oxygen vacancy near the interface of silicon (001) with Si4O5N2 (0.3 Å into the amorphous Si4O5N2 from interface 1, total charge 0, reaction: Si-Si + H2S → Si-SH + H-Si) was studied in r²SCAN (remark: one path at one site in one model; not checked against measurements), where its initial-state energy relative to the isolated neutral site and gas-phase H2S equals -0.06 eV, its energy of the transition state with respect to the neutral site plus free H2S equals 2.10 eV and its final-state energy relative to the isolated neutral site and gas-phase H2S equals -0.12 eV.